Computed values

[PBEsol] Ti2PdAu in Pmm2: enthalpy of formation = -0.50 eV atom⁻¹
[revPBE] Al3Co in Pm-3m, Si_Al center, 1-in-24 replacement: DOS near E_F (about ±0.4 eV) = 0.407 states/eV per atom
[PBE] ferroelectric NbLiO3(11-20) surface in R3c, 10.4 Å thick film: average nearest-neighbor distance = 1.883 Å, film thickness (nucleus to nucleus) = 9.789 Å, minimum nearest-neighbour distance = 1.776 Å
[r²SCAN+D3(BJ)] BiSb3Se6 in Cm: lattice constant a = 7.019 Å, unit cell dimension b = 4.053 Å, cell length c = 19.47 Å
[WC] AlLi in I41/amd, neutral Vac_Al center, biaxial ε_∥ = -0.75% on (001), 32 atoms/cell (remark: doubtful: the k-mesh, or the interpolation on it, may be too coarse): DOS near E_F (about ±0.4 eV) = 0.189 states/eV per atom
[PBEsol] AgP2 in P21/c: minimum nearest-neighbour distance = 2.199 Å
[PET-OMat-S+D3(BJ) (machine-learned potential)] BiSb5Se3Te6 in Cm, nanosheet, N = 2 layers: cleavage energy E_cl = 0.40 J/m^2
[LDA] Zr3Si2(1 0 0) surface in P4/mbm, 10.7 Å thick film (remark: doubtful: it includes the strain energy of another functional's geometry): γ_surf = 2.53 J/m^2
[PBEsol] hcp Co: DOS near E_F (about ±0.4 eV) = 0.962 states/eV per atom, near-E_F spin polarization = -48.19 %, maximum atom-resolved spin moment = 1.655 μ_B [expt.: ordered moment = 1.72 μB (for Co, 0 K, neutron diffraction)]
[SevenNet-0 (machine-learned potential)] Ni2HfSi2 in I4/mmm, Sb_Si center, 1-in-10 replacement: substitution energy = 1.66 eV
[HSEsol] YScN2 in C2/m, (010) surface, 5.0 Å film (remark: doubtful: the step to a band edge, which was taken from another method's bands, may not hold here): calculated band gap = 0.93 eV
[PBE+D3(BJ)] In2TeSe in R3m, nanosheet, layer count 1: enthalpy of formation = -0.28 eV atom⁻¹